Computed values

| formula | space group | case | method | remark | result |
|---|---|---|---|---|---|
| Au3BiSe4 | C2/m | - | DFT-PBEsol | - | lowest optical phonon at the zone centre (negative if imaginary) -73.07 cm⁻¹ |
| hexagonal close-packed aluminium | - | - | mBEEF | - | density of states within about 0.4 eV of the Fermi level 0.417 states/eV per atom |
| Hf2V3Co | R-3m | +2% uniaxial strain along [11-20] | DFT-HSE06 | without LO-TO splitting | top optical phonon 333 cm⁻¹ |
| NaInS2 | I-42d | - | TM | doubtful: it relaxed to a cell whose proportions differ from the given one's by over 8% | energy of formation -0.93 eV per atom |
| PtNi2Ga | P4/mmm | - | DFT-HSE06 | - | volume 13.0 Å³ per atom |
| Sr5OSe4 | I4/mmm | pressurized to 1 GPa | DFT-HSE06 | - | volume 27.9 Å³ per atom |
| Pd3In | Pm-3m | +1.6% strain along the [110] axis, no transverse cell relaxation | SevenNet-0 (machine-learned potential) | - | lowest optical phonon at the zone centre (negative if imaginary) 94.22 cm⁻¹ |
| Fe3GaGe2 | Cmmm | - | HISS | - | calculated band gap 0.00 eV |